At the DFT-r2SCAN level, a (101) slab of tetragonal ZrNi2Al5 (I4/mmm, #139) (spin-restricted) shows a work function Φ of 4.51 eV.